Simulation summary

DFT-r2SCAN gives W2CuSn [Pmm2] a total magnetic moment per atom of 0.00 μB per atom.
r2SCAN+rVV10 gives the lanthanum niobium fluoride LaNbF7 [P21/c] a total magnetic moment per atom of 0.00 μB per atom.
LAK gives ZnSi3P2 [I-4m2] a total magnetic moment per atom of 0.00 μB per atom.
DFT-r2SCAN gives the aluminum vanadium nitride AlVN2 [P63/mmc] a total magnetic moment per atom of 0.00 μB per atom.
r2SCAN+U gives Li3NiMnAlMo2O8 [C222] a total magnetic moment per atom of 0.00 μB per atom.
r2SCAN+rVV10 predicts that La2V5Sb3 [Amm2] (remark: the magnetic order is undecided) has a total magnetic moment per atom of 0.05 μB per atom.
DFT-r2SCAN predicts that the sodium rhodium fluoride NaRhF4 [Pnna] has a total magnetic moment per atom of 0.00 μB per atom.
r2SCAN+rVV10 gives MgNi4As3 [Imm2] a total magnetic moment per atom of 0.00 μB per atom.
r2SCAN+U+rVV10 gives the copper nickel oxide Cu2NiO3 [Pmmn] a total magnetic moment per atom of 0.00 μB per atom.
DFT-r2SCAN predicts that Zn5N3 [P-31m] has a total magnetic moment per atom of 0.00 μB per atom.
DFT-r2SCAN gives CaRuSb2Te6 [Pmn21] a total magnetic moment per atom of 0.00 μB per atom.
r2SCAN+U gives NiGe2O5 [Pmn21] a total magnetic moment per atom of 0.00 μB per atom.